[PBEsol] NiAs-type PtSn [P63/mmc], (10-10) face, 7.1 Å film: nearest-neighbor distance averaged over all atoms = 2.675 Å, slab thickness d between the centres of the outermost atoms = 5.546 Å, shortest interatomic contact = 2.666 Å
[PBEsol] tetragonal ordered PbS0.5Se0.5 [P4/nmm], (100) face, 4.3 Å film: nearest-neighbor distance averaged over all atoms = 2.753 Å, slab thickness d between the centres of the outermost atoms = 2.156 Å, shortest interatomic contact = 2.703 Å
[PBE] cubic Pt3Au [Pm-3m], (111) face, 9.3 Å film: nearest-neighbor distance averaged over all atoms = 2.806 Å, slab thickness d between the centres of the outermost atoms = 7.305 Å, shortest interatomic contact = 2.798 Å
[PBE] L12 Ni3Si, (111) face, 6.1 Å film: nearest-neighbor distance averaged over all atoms = 2.453 Å, slab thickness d between the centres of the outermost atoms = 4.000 Å, shortest interatomic contact = 2.453 Å
[PBE] orthorhombic MgW [Cmmm], (100) face, 11.8 Å film: nearest-neighbor distance averaged over all atoms = 2.702 Å, slab thickness d between the centres of the outermost atoms = 10.51 Å, shortest interatomic contact = 2.578 Å
[rev-vdW-DF2] trigonal ScGe2SbS5 [P3m1], sheet, 1 layer: nearest-neighbor distance averaged over all atoms = 2.640 Å, thickness excluding van der Waals radii = 12.48 Å, lattice parameter a = 3.814 Å
[PBEsol] ordered Zr0.5Ti0.5Te0.25Se1.75, sheet: nearest-neighbor distance averaged over all atoms = 2.585 Å, thickness excluding van der Waals radii = 3.395 Å, lattice parameter a = 7.254 Å, b lattice parameter = 12.58 Å, average nearest-neighbor distance around Se (CN = 3) = 2.606 Å, average nearest-neighbor distance around Te (CN = 3) = 2.817 Å
[PBE] ordered Zr0.5Ti0.5O2, (001) film, about 8 Å thick ({001} on the underlying tetragonal axes), with Se for the outermost O: nearest-neighbor distance averaged over all atoms = 2.074 Å, thickness excluding van der Waals radii = 8.233 Å, distance from a substituted site to the nearest host atom in the film = 2.404 Å
[PBE+D3(BJ)] monoclinic HfTeS2 [P21/m], sheet, 1 layer: nearest-neighbor distance averaged over all atoms = 2.577 Å, thickness excluding van der Waals radii = 6.631 Å
[rVV10] monoclinic InGaNSb [Cm], sheet, 1 layer: nearest-neighbor distance averaged over all atoms = 2.221 Å, thickness excluding van der Waals radii = 6.976 Å, lattice parameter a = 3.327 Å, b lattice parameter = 5.865 Å
[rev-vdW-DF2] orthorhombic SnGePI [Pmn21], sheet, 2 layers: nearest-neighbor distance averaged over all atoms = 2.649 Å, thickness excluding van der Waals radii = 21.68 Å, average spacing between neighboring layers = 12.22 Å
[PBEsol] orthorhombic ZnGeN2 [Pna21], (100) face, 13.6 Å film: nearest-neighbor distance averaged over all atoms = 1.870 Å, slab thickness d between the centres of the outermost atoms = 12.11 Å, shortest interatomic contact = 1.772 Å
[PBEsol] WC-type WN, (11-20) face, 10.0 Å film: nearest-neighbor distance averaged over all atoms = 2.137 Å, slab thickness d between the centres of the outermost atoms = 8.404 Å, shortest interatomic contact = 2.092 Å
[PBE] cubic BaF2 [Fm-3m], (111) face, 14.4 Å film: nearest-neighbor distance averaged over all atoms = 2.685 Å, slab thickness d between the centres of the outermost atoms = 12.47 Å, shortest interatomic contact = 2.673 Å
[PBE] TiO2-II [Pbcn], (100) surface, 6.9 Å film: nearest-neighbor distance averaged over all atoms = 1.847 Å, slab thickness d between the centres of the outermost atoms = 6.640 Å, shortest interatomic contact = 1.781 Å
[rev-vdW-DF2] monoclinic ordered GeS0.5Se0.5 [P21/m], sheet, 3 layers: nearest-neighbor distance averaged over all atoms = 2.486 Å, thickness excluding van der Waals radii = 13.38 Å, average spacing between neighboring layers = 5.376 Å
[PBE] heazlewoodite (Ni3S2), (0001) face, 4.8 Å film: nearest-neighbor distance averaged over all atoms = 2.182 Å, slab thickness d between the centres of the outermost atoms = 3.952 Å, shortest interatomic contact = 2.172 Å
[PBEsol] FeB-type HfSi, (100) face, 6.8 Å film: nearest-neighbor distance averaged over all atoms = 2.522 Å, slab thickness d between the centres of the outermost atoms = 5.195 Å, shortest interatomic contact = 2.414 Å
[PBE] tetragonal YNi2Si2 [I4/mmm], (100) face, 4.0 Å film: nearest-neighbor distance averaged over all atoms = 2.358 Å, slab thickness d between the centres of the outermost atoms = 2.381 Å, shortest interatomic contact = 2.273 Å
[PBE+D3(BJ)] monoclinic Hf2ZrS6 [C2/m], sheet, 1 layer: nearest-neighbor distance averaged over all atoms = 2.547 Å, thickness excluding van der Waals radii = 2.920 Å, lattice parameter a = 3.628 Å, b lattice parameter = 18.84 Å
[PBEsol] FePt, (110) film, about 11 Å thick ({100} on the underlying cubic axes), with Ni for the outermost Fe: nearest-neighbor distance averaged over all atoms = 2.575 Å, thickness excluding van der Waals radii = 9.384 Å, distance from a substituted site to the nearest host atom in the film = 2.525 Å
[PBE] rhombohedral ScTiCN [R3m], (11-20) face, 4.7 Å film: nearest-neighbor distance averaged over all atoms = 2.060 Å, slab thickness d between the centres of the outermost atoms = 3.256 Å, shortest interatomic contact = 2.021 Å
[PBEsol] Co2NiSi6 [Immm], (100) surface, 7.5 Å film: nearest-neighbor distance averaged over all atoms = 2.298 Å, slab thickness d between the centres of the outermost atoms = 5.800 Å, shortest interatomic contact = 2.271 Å
[PBE] orthorhombic ordered Hf0.5Zr0.5O2 [Pmmn], (010) face, 7.2 Å film: nearest-neighbor distance averaged over all atoms = 2.018 Å, slab thickness d between the centres of the outermost atoms = 5.689 Å, shortest interatomic contact = 1.993 Å